Simulation summary

With r²SCAN, we obtain for Mg on Si's site in TiSi2 in Cmcm (the lowest of the inequivalent sites, rich limits set by the pure elements or spontaneous vacancies, ignoring other compounds) (remark: not checked against measurements) a heat of solution of bulk magnesium at the Ti-rich limit of 0.02 eV and a heat of solution of bulk magnesium at the Si-rich limit of 0.73 eV.
With r2SCAN+rVV10 on rescaled r2SCAN geometries, we obtain for the bound Br–vacancy pair, with the vacancy on the Ti site, in dititanium nitride in P42/mnm, tetragonal (Br with 4 N and 5 Ti neighbors, incl. vacancy formation, μ_Br from HBr with H2 released, μ_Ti from pure Ti) (remark: not checked against measurements) a solution energy without ZPE correction of 4.60 eV and a solution energy with zero-point vibrational energy (ZPVE) evaluated at the r2SCAN level of 4.61 eV.
With PBE0-D3(BJ) on r2SCAN+rVV10 geometries, we obtain for the reaction Si-O + NH3 → Si-NH2 + H-O of one molecule with one Si-O bond in non-crystalline Hf2Si2O5N2 (bond length 1.59 Å, one bond selected for a low transition-state energy, attacked Si (CN: 3 O, 1 N), leaving O (CN: 1 Si, 1 Hf) at 132° to the Si–O bond) (remark: a learned potential made the glass) a calculated gamma-point energy gap of the simulation cell before exposure to the molecule of 4.85 eV, a calculated Γ-point band gap of the supercell in the pre-reaction complex of 4.95 eV and a calculated Γ-point electronic gap of the cell in the reaction's final state of 5.12 eV.
Calculations on the reaction HfCp2* → Hf(Cp)* + (Cp)* on Hf/N-terminated HfN(100) with r2SCAN+rVV10//rev-vdW-DF2 (remark: the same calculation in rev-vdW-DF2 missed its lab check; DFT didn't follow the whole path) yield a reaction barrier measured from the adsorbed reactant of 1.11 eV.
Calculations on one Ni interstitial in FSG (SiOF) with 7% F (net charge +1, mean of the cells) with PBEsol on r2SCAN geometries (remark: not checked against measurements; the glass is a bond-switching model) yield an E_m for migration 10 Å away from the lowest-energy site of 0.83 eV.
With DD-PBE0, we obtain for amorphous indium tin oxide (In:Sn = 9:1 in atomic ratio) with interstitial hydrogen (site average) (remark: a learned potential made the glass; leaves out levels buried in the valence band, so may be too shallow) an occupied Kohn-Sham level of H relative to the CBM, charge state -1 of -2.05 eV.
With HSE06 (partly with r2SCAN force constants) + T-matrix and Boltzmann transport, we obtain for Hf on B's site in cubic BAs in F-43m (charge -1, Hf relaxed off the site, like an interstitial beside a vacancy, no free-carrier scattering, 1e20 defects/cm³) (remark: the same calculation in r2SCAN missed its lab check on dopants that give free carriers; may not be converged in the phonon mesh; rough, as its electronic state depends on the k-points; rough, as a distortion around the defect is nearly unstable) a lattice thermal conductivity κ_L at 300 K for a boundary mean free path of 20 nm of 12.0 W m⁻¹ K⁻¹, a lattice thermal conductivity κ_L at 300 K for a boundary mean free path of 100 nm of 19.7 W m⁻¹ K⁻¹ and a lattice thermal conductivity κ_L at 300 K for a boundary mean free path of 1000 nm of 25.4 W m⁻¹ K⁻¹.
With LAK on r2SCAN geometries, we obtain for an H atom (of a hydroxyl; nearest O at 0.988 and 1.75 Å; its O has In at 2.21 Å (which has 5 O), In at 2.30 Å (5 O), In at 2.37 Å (6 O)) at interstitial H (charge -1; as a hydroxyl; nearest metals In at 2.3 Å, In at 2.6 Å, In at 2.7 Å, In at 2.9 Å and In at 3.0 Å) in amorphous In2O3 (a-In2O3) (remark: such values missed their lab check, which had only other elements; a learned potential made the glass; metals trap two of the electrons, and in HSE06 such forms are almost never as stable as charge +1; includes a lasting rearrangement of the glass) a ²H quadrupole coupling constant C_Q of 0.217 MHz and a quadrupolar asymmetry of 0.08.
With ωB97M-V//ωB97X-D3(BJ), we obtain for the gas-phase dissociation Sn(hmds)(OH)⁺ → Sn(hmds)⁺ + OH (hmds: bis(trimethylsilyl)amido) (remark: not checked against measurements) a D(0 K) of 1.93 eV.
Calculations on SiC (polytype 4H, P63mc) with 3.8×10²⁰ cm⁻³ of N impurities at 0.781% occupancy of the Si sublattice (neutral impurity under periodic boundary conditions, cubic-like (k) site surrounded by 4 C, site-symmetry group m (C_s), cell held at the undoped r2SCAN lattice, without spin-orbit coupling) with LAK on r2SCAN geometries (remark: not checked against measurements; another form is close in energy, and other methods may prefer it) yield an energy shift upon doping of the lowest majority-spin level of the split conduction band minimum of -0.066 eV, a spectral weight of the lowest majority-spin level of the split conduction band minimum of 25 %, an energy shift upon doping of the second-lowest majority-spin level of the split conduction band minimum of 0.018 eV and a spectral weight of the second-lowest level into which the conduction band edge splits, majority spin of 65 %.
Calculations on an O atom (bonded to 2 In and 1 Ga; 3.88 Å from the defect) at interstitial H (charge +1; as a hydroxyl; nearest metals In at 2.5 Å, In at 2.6 Å, In at 2.6 Å, In at 2.7 Å and In at 3.2 Å) in amorphous InGaZnO_x (In/Ga/Zn molar ratio 10/1/1) with LAK on r2SCAN geometries (remark: such values missed their lab check; a learned potential made the glass) yield a ¹⁷O C_Q of 3.90 MHz.
Calculations on the etch step COF2(g) → COF (on 1 Ga and 1 O) + F (on 2 Zn), with the surface's O-Ga and In-O formed (COF2 breaking its C-F bond) on InGaZnO4 (amorphous, clean surface) (cell area 1.16 nm²) with r2SCAN+rVV10 (remark: not checked against measurements; a higher saddle may lie on the way; one patch of a glass that a learned potential made; the path starts from an adduct; the saddle covers only a later part of the step; the saddle covers only part of the step) yield an activation energy of the reverse reaction of 0.74 eV.
Calculations on an O atom (bonded to 2 In and 1 Ga; 3.23 Å from the defect) at interstitial H (charge +1; as a hydroxyl; nearest metals Ga at 2.3 Å, Ga at 2.6 Å, Ga at 2.8 Å, Ga at 2.8 Å and Ga at 2.8 Å) in amorphous In-Ga mixed oxide with a molar In-to-Ga ratio of 1:5 with r²SCAN (remark: not checked against measurements; a learned potential made the glass; without the cell's charged background, about 0.2 eV higher per unit of positive charge; with the core hole its sign may differ) yield an initial-state contribution to the O 1s binding energy shift from the average over O atoms in the defect-free film of 0.21 eV and an initial-state O 1s core-level binding energy shift relative to the same atom in the defect-free structure of 0.24 eV.
Calculations on the reaction Ru(dmbd)(CO)3* → Ru(CO)3* + dmbd* on Ru(10-15) precovered with 1.2 dmbd per nm² (1.69 nm² cell, dmbd: 2,3-dimethylbutadiene) with optB88-vdW//rev-vdW-DF2 (remark: the same calculation in rev-vdW-DF2 missed its lab check on clean surfaces' barriers; an adsorbed state may be short-lived) yield a reaction barrier measured from the adsorbed reactant of 0.41 eV.
With HSE06 on r2SCAN geometries, we obtain for a Zn atom (bonded to 4 O; 3.84 Å from the defect) at an O vacancy holding two H (charge 0; as two H on metals; the missing O was bonded to 1 In, 1 Ga and 2 Zn; nearest metals In at 2.1 Å, Zn at 2.1 Å, Zn at 2.1 Å, Ga at 2.5 Å and Zn at 3.4 Å) in amorphous InGaZnO_x (In/Ga/Zn molar ratio 1/1/2) (remark: such values missed their lab check; a learned potential made the glass) a ⁶⁷Zn NMR quadrupolar coupling parameter C_Q of 21.7 MHz.
Calculations on interstitial Ta in Mo2C in Pbcn with optB86b-vdW on r2SCAN geometries (remark: not checked against measurements; it pushes an atom of Mo off its site) yield a solution energy of Ta relative to bulk Ta of 4.86 eV.
With r2SCAN+rVV10, we obtain for the etch step (*N)2(*NH)Si(NH2) + HF(g) + H2O(g) → (*N)(*NH)SiF(NH2) + *NH + H2O(g) (HF breaking the Si-N back bond (to *N), with H2O as the proton's relay) on amorphous Si3N4 with 4.3 NH2 and 4.3 NH per nm² (at the Si that starts bonded to N at 1.71, N at 1.71, N at 1.81 and N at 1.85 Å, whose 1.81 Å bond breaks, 1.16 nm² cell) (remark: this method missed its lab check on barriers; a lower path may exist; its edge-sharing tetrahedra may be unusually reactive; one patch of a glass that a learned potential made; one site of one small amorphous model; the surface is metastable, as it has a lower form) an activation energy from the adsorbed state of 1.38 eV, a ΔE‡ measured from the separated reactants of -0.37 eV and an activation energy of the reverse reaction starting from the adsorbed products of 1.44 eV.
Calculations on a vacancy–lanthanum defect pair (V_{O}–La_{Al}) in corundum (aluminum oxide) (total spin moment of 1 μB in the +1 charge state and 0 μB in the 0 charge state) with HSE (remark: such barriers missed their lab check, and real ones can be far lower) yield a classical electron trapping barrier from configuration-coordinate potential energy curves, defect charge +1 before capture of 0.82 eV, a Marcus barrier height for electron trapping at the defect with charge +1 of 0.71 eV, an E_b,p (classical, CC diagram, q = 0 before capture) of 1.95 eV and an E_b (Marcus), hole capture, q = 0 of 1.88 eV.
With r²SCAN, we obtain for interstitial manganese diffusion in vanadium aluminum carbide in P63/mmc, hexagonal (remark: not checked against measurements) an E_m in the (001) plane of 0.20 eV, an E_m (3D), upper bound of 4.48 eV and a transition-state solution energy of Mn, highest saddle, vs. elemental bulk Mn of 3.70 eV.
Calculations on an O-vacancy center near the interface of a nitrided SiO2 gate dielectric on polar-oriented 4H-SiC (2.3 Å into the amorphous SiO2 from interface 1, the Si face, (0001), of 4H-SiC against nitrided SiO2, total charge 0, reaction: among the atoms of Si-Si + HF, a step that breaks Si-Si and F-H and forms Si-H, Si-H and Si-F) with HISS (remark: one path at one site in one model; not checked against measurements) yield a ΔE_rxn of 0.04 eV.
Calculations on an O atom (of a hydroxyl; neighbours Zn at 2.02 Å (which has 4 O), Zn at 2.08 Å (4 O), In at 2.46 Å (5 O); H at 0.989 Å; 0.99 Å from the defect) at interstitial H (charge +1; as a hydroxyl; nearest metals Zn at 2.2 Å, Zn at 2.4 Å, Ga at 2.4 Å, In at 2.7 Å and Zn at 2.8 Å) in amorphous InGaZnO_x (In/Ga/Zn molar ratio 1/3/6) with r2SCAN with a full core hole (remark: such values missed their lab check; a learned potential made the glass) yield a shift in the O K-edge absorption threshold with respect to the same atom without the defect of 1.43 eV and an O K-edge NEXAFS centroid shift referenced to the same atom without the defect of 0.83 eV.
Calculations on the band of the O-H stretch of hydrogen-bonded OH bonded to Si (one mode per cell) at the reacting site after the step O-Hf(OMe)3* → O-HfH(OMe)2* + H2C=O (earlier: Hf(OMe)4 monomer binds at O-H and loses OMe as MeOH) on (101)-oriented alpha-cristobalite SiO2 with 4.9 Q3 Si-OH surface sites per nm² (1.6 nm² surface cell) with GGA-PBEsol (remark: not checked against measurements; another conformer than in r2SCAN+rVV10; the product may have lower forms; rough, from few k-points) yield a per-cell infrared absorption intensity summed over x and y in the surface plane of 1600 km/mol.
With ωB97M-V/SMD//B3LYP-D4 with 12 explicit outer waters and a learned potential's vibrations, we obtain for the aqueous conversion of [La(C6H4O2)(OH)(H2O)4] (pentagonal bipyramidal, singlet, ligand bound by 2 phenolic O) to [La(C6H4O2)(OH)(H2O)4] (capped trigonal prismatic, singlet, ligand bound by 2 phenolic O) (ligand, in any protonation state: catecholate) (remark: not checked against measurements; unsure by about 10 kJ/mol) a ΔG°(25 °C) of 12.0 kJ/mol.
Calculations on the reaction CoCp(CO)2* → Co(CO)2* + (Cp)* on Si-terminated CoSi2(111) precovered with 2.7 N(CH3)2 per nm² (supercell area of 1.49 nm²) with rev-vdW-DF2 (remark: this method missed its lab check on clean surfaces' barriers; a lower path may have been missed; the saddle is mainly another motion than the bond's breaking; DFT didn't follow the whole path) yield a reaction barrier measured from the adsorbed reactant of 1.04 eV and a transition-state level on the energy profile, with the gas-phase reactant as zero of -0.17 eV.
With PBE0-D3(BJ) on r2SCAN+rVV10 geometries, we obtain for the reaction La-O + HCl → La-Cl + H-O of one molecule with one La-O bond in non-crystalline La2Si2O7 (one scissile bond of 2.16 Å chosen for a low-energy product, 6 O around the attacked La, 3 La around the leaving O at 127° and 138° to the scissile bond) (remark: the same calculation in r2SCAN+rVV10 missed its lab check on reaction energies; a learned potential made the glass; other bonds change too; the search is unsure in glasses with a metal; the molecule falls apart with no barrier; the attacked bond doesn't fully break) an energy of reaction from the separated gas molecule and glass, negative when energetically favored of -1.93 eV.
Calculations on oxygen vacancy (V_O) in the vicinity of the SiO2/Si(111) interface (2.4 Å into a-SiO2 from interface 1, 2 Si neighbors, E_F = E_VBM(Si), O2 molecule reference) with HSE (remark: one site in one model; not checked against measurements) yield a formation energy of the defect with charge q = 0 of 5.32 eV.
Calculations on the transition state of the gas-phase protolysis Ru(CH2CHCH2)2(cod) + HCl → Ru(CH2CHCH2)(cod)Cl + CH3CHCH2 (singlet path, step 2 of 2; cod: 1,5-cyclooctadiene) with ωB97X-D3(BJ) yield a d(H–C) for the bond formed by the reaction of 1.12 angstrom and a bond order (Mayer) of the H–C bond formed on going from reactants to products of 0.83.
Calculations on a Ta atom (in C8H24N4Ta; bonded to 4 N, and to 2 O of the surface) of the adsorbed product of the step O-H* + Ta(NMe2)5 → O-Ta(NMe2)4* + HNMe2 on hydroxylated wurtzite ZnO(0001) surface with 5.6 OH per nm² in bridge sites (adsorbed at an areal density of 0.92/nm²) with r2SCAN ΔSCF on r2SCAN+rVV10 geometries (remark: its lab check passed, but had no case like this; the slab has an unscreened polarization field; the slab's own field lowers the top's lines by roughly 0.2 eV against the substrate's; its calibration, in a metal, may not carry over; the product may have lower forms; less sure for a transition metal in a compound) yield a binding energy E_b of the tantalum 4f7/2 level with respect to the vacuum level of the surface without adsorbates (calibrated to one measured line) of 27.54 eV.
Calculations on the reaction Ru(acac)(CO)* → Ru(CO)* + acac* on Al/Ru-terminated RuAl(110) (acac: acetylacetonate) with harmonic transition-state theory on optB88-vdW//rev-vdW-DF2 (remark: the same calculation in rev-vdW-DF2 missed its lab check on barriers; the saddle has no imaginary mode on a rigid slab) yield a log₁₀ of the forward rate constant k_f (s⁻¹) at 200 °C of 5.4, a log₁₀ of the forward rate constant k_f (s⁻¹) at 300 °C of 6.8, a log₁₀ of the forward rate constant k_f (s⁻¹) at 400 °C of 7.8 and a lg(k_rev/s⁻¹) at 300 °C, site-normalised, unit coverages of 10.4.
With HISS, we obtain for a complex of one oxygen vacancy and 2 hydrogen atoms near the interface of amorphous Al2O3 on single-layer MoS2 (d_int = 1.5 Å (in a-Al2O3, from interface #1)) (remark: one site in one model; shallow levels aren't counted; the passivant doesn't stay bonded at the defect; includes a wider rearrangement of the stack) a thermodynamically stable charge state for a Fermi energy at the VBM of single-layer MoS2 of 4 e and an equilibrium charge state (E_F at the 1L-MoS2 CBM) of 2 e.
Calculations on the band of the antisymmetric deformation of CH3 bonded to C (mixed with the scissor of CH2 bonded to two C; 2 modes per cell) at the reacting site after the step O-H* + Si(nPr)Cl3 → O-Si(nPr)Cl2* + HCl on hydroxylated monoclinic HfO2(-111) slab carrying 2.3 bridging and 2.3 terminal OH groups per square nanometer (1.3 nm² surface cell) with GGA-PBEsol (remark: such values missed their lab check in r2SCAN+rVV10; the product may have lower forms) yield an intensity-weighted ⟨ν̃_harm⟩ of 1422 1/cm.
Calculations on an O atom (bonded to 3 In; 2.86 Å from the defect) at interstitial H (charge -1; as H on metal; nearest metals Zn at 1.6 Å, In at 2.0 Å, In at 3.3 Å, In at 3.3 Å and Zn at 3.4 Å) in amorphous In-Ga-Zn oxide (In:Ga:Zn = 5:1:6) with r²SCAN (remark: not checked against measurements; a learned potential made the glass; usually not the lowest form at this charge; without the cell's charged background, about 0.2 eV higher per unit of positive charge; with the core hole its sign may differ) yield an initial-state contribution to the O 1s binding energy shift from the average over O atoms in the defect-free film of -0.53 eV and an initial-state O 1s core-level binding energy shift relative to the same atom in the defect-free structure of 0.12 eV.